Ga-Zn-O in the amorphous phase (Ga:Zn at. ratio 1:5), O atom (bonded to 4 Zn at 1.94 to 2.06 Å), defect-free, melt-quenched sample 6 | HSE06 on r2SCAN geometries (remark: such values missed their lab check; a learned potential made the glass) | quadrupole coupling C_Q of ¹⁷O: 2.59 MHz
Ge dangling bond (backed by three Si) with added OH near the interface of SiO2 on relaxed Si0.75Ge0.25(001), 0.6 Å from interface 2 on the Si$_{0.75}$Ge$_{0.25}$ side | hybrid DFT (HSE06) (remark: one site in one model; the passivant doesn't stay bonded at the defect; the defect moves or rebonds away from this site; its rebonding leaves an atom further out short of a bond; its depth differs with its charge) | net spin moment (charge state -1): 1 μB | largest Hirshfeld spin of one atom, on Ge (charge state -1): 0.48 μB
amorphous In-Ga-Zn oxide (In:Ga:Zn = 3:1:1), O atom (bonded to 1 In, 1 Ga and 2 Zn; to 1 In, 1 Ga and 1 Zn without the defect; 2.25 Å from the defect) at an O vacancy holding one H (charge -1; as H on metal; the missing O was bonded to 2 In, 1 Ga and 1 Zn; nearest metals Zn at 2.0 Å, Ga at 2.1 Å, In at 2.3 Å, In at 2.5 Å and In at 3.2 Å) | HSE06 on r2SCAN geometries (remark: such values missed their lab check; a learned potential made the glass; it may ionize in a larger cell; metals trap two of the electrons, and in HSE06 such forms are almost never as stable as charge +1) | quadrupole coupling C_Q of ¹⁷O: 3.18 MHz
amorphous InGaZnO$_4$, O atom (bonded to 1 In and 2 Ga; 2.67 Å from the defect) at an O vacancy holding one H (charge -1; as H on metal; the missing O was bonded to 2 In, 1 Ga and 1 Zn; nearest metals In at 1.8 Å, Zn at 1.9 Å, Ga at 2.3 Å, In at 2.6 Å and Zn at 3.0 Å) | DFT (r2SCAN) (remark: such values missed their lab check; a learned potential made the glass; it may ionize in a larger cell; metals trap two of the electrons, and in HSE06 such forms are almost never as stable as charge +1) | quadrupole coupling C_Q of ¹⁷O: 6.11 MHz | field-gradient asymmetry η: 0.67
zinc-blende GeSi in F$\bar{4}$3m, #216, Ta substitutional on Si, ordered approximant, charge state q = +1, Ta off-centering with interstitial–vacancy pair character | r2SCAN + T-matrix (remark: not checked against measurements; the real, disordered material conducts heat much less well) | lowest resonant phonon-scattering frequency (sharp or broad, from the scattering phase shifts): 2.0 THz
Sc-doped InGaZnO$_4$ (R3m, 11.1% of In sites substituted, 1.4×10²¹ cm⁻³), Ga and Zn ordered into separate layers, periodic impurities in the neutral charge state, lattice vectors from r2SCAN before doping, SOC off | HSE06 on r2SCAN geometries (remark: not checked against measurements) | number of free carriers per dopant in the host's bands: 0.00 | computed band gap of the undoped host: 2.995 eV | computed gap between the doped cell's filled and empty bands (at the sampled k-points): 3.118 eV
amorphous In-Ga oxide (In:Ga = 1:2), O atom (bonded to 2 In and 1 Ga; 3.12 Å from the defect) at an O vacancy (charge +2; the missing O was bonded to 2 In and 1 Ga; nearest metals Ga at 2.1 Å, In at 2.2 Å, In at 2.4 Å, Ga at 2.9 Å and Ga at 3.4 Å) | DFT (r2SCAN) (remark: not checked against measurements; a learned potential made the glass; without the cell's charged background, about 0.2 eV higher per unit of positive charge; with the core hole its sign may differ) | initial-state O 1s binding-energy shift (relative to its element's mean in the defect-free film): 0.02 eV | initial-state O 1s binding-energy shift (relative to the same atom without the defect): -0.04 eV
α-Al$_2$O$_3$, Si–O defect pair ($\mathrm{Si_{Al}}$–$\mathrm{O_{i}}$), charge +1, C1 symmetry, local vibrational mode: the 2nd highest of 2, shared by the defect's O and Si | HSE06 at r2SCAN's lattice (remark: its lab check passed, but had no case like this) | harmonic wavenumber: 947 cm-1